DFT results

- NO* on Ni-terminated δ-Ni2Si(100) (b < a < c), supercell area of 1.05 nm²: rev-vdW-DF2 Φ(θ = 1.0 nm⁻²) 4.87 eV, average Bader charge per adsorbate at a coverage of 1.0 nm⁻² -0.23 e, Φ(θ = 3.8 nm⁻²) 4.82 eV, average Bader charge per adsorbate at a coverage of 3.8 nm⁻² -0.25 e, Φ(θ = 4.8 nm⁻²) 4.82 eV, average Bader charge per adsorbate at a coverage of 4.8 nm⁻² -0.25 e